RPBE on rescaled r2SCAN geometries gives interstitial Br (Br$_{\mathrm{i}}$) diffusion in NiSi (Pnma, orthorhombic) (in its equilibrium configuration Br kicks out a host Si atom and occupies its site) (remark: not checked against measurements; the small cell strains the interstitial, raising its energy; the small cell strains the saddle, raising its energy; reaching this path from the most stable site may cost more) a classical migration barrier in the [010] direction (no zero-point correction) of 1.89 eV and a diffusion barrier along [010] with r2SCAN zero-point correction of 1.89 eV.